HSE06 predicts that tetragonal CrRbF3 perovskite has a calculated smallest direct gap of 4.00 eV.
HSE06 gives Rb2GeVF6 (Fm-3m) a calculated smallest direct gap of 3.61 eV.
HSE06 gives AuK2CsO (P4/mmm, tetragonal) a calculated smallest direct gap of 1.13 eV, a calculated E_g (with SOC) of 0.88 eV and a calculated minimum direct band gap with spin-orbit coupling of 1.07 eV.
HSE06 predicts that LiRuF6 (R-3) has a calculated smallest direct gap of 3.71 eV.